First-principles data

Formula; System; Functional; Remark; Result
near-interface V_O–N defect in an a-HfO2/ML MoS2 stack; 1.1 Å deep in a-HfO2, measured from interface 1; HSE06+D3(BJ); "one site in one model; the defect moves or rebonds away from this site; a lower structure may be missing; not checked against measurements"; "passivation energy with atoms taken from or released to N2 molecules, EF at mid-gap of 1L MoS2 (negative exothermic) 2.57 eV; passivation reaction energy (negative if exothermic) from NH3, releasing 3/2 H2 (Fermi level at mid-gap of monolayer MoS2) 3.69 eV"
an O vacancy with added N near the interface of amorphous HfO2 on amorphous SiO2; 0.8 Å into the amorphous SiO2 from interface 1; hybrid DFT (HSE06); "one site in one model; not checked against measurements"; "defect passivation energy, N2 molecule reference, mid-gap Fermi level of amorphous HfO2 (negative = energy released) -1.15 eV; reaction energy for passivating the defect with NH3 and liberating 3/2 H2, Fermi level at the middle of the amorphous HfO2 band gap (exothermic negative) -0.04 eV"
V_O–N complex near the Al2SiO5/GaN(0001) interface; 0.8 Å into amorphous Al2SiO5 from interface 1 (Ga face, (0001), of GaN); HISS; "one site in one model; a lower structure may be missing; not checked against measurements"; "passivation energy referenced to molecular N2 (negative = exothermic, EF at mid-gap of GaN) 1.57 eV; passivation energy ΔE_pass with NH3 as precursor and 3/2 H2 as by-product (negative = exothermic), EF at midgap of GaN 2.80 eV"
an O vacancy with added N near the interface of amorphous SiO2 on amorphous InGaZnO4; 2.2 Å into the amorphous InGaZnO4 from interface 1; HISS; "one site in one model; a lower structure may be missing; the passivant doesn't stay bonded at the defect; includes a wider rearrangement of the stack; an unsure charge correction; not checked against measurements"; "defect passivation energy, N2 molecule reference, mid-gap Fermi level of amorphous InGaZnO4 (negative = energy released) 1.36 eV; reaction energy for passivating the defect with NH3 and liberating 3/2 H2, Fermi level at the middle of the amorphous InGaZnO4 band gap (exothermic negative) 2.59 eV"